According to r²SCAN, Pt$_{7}$Pd$_{5}$ [C2/m] has a computed band gap of 0.0 eV.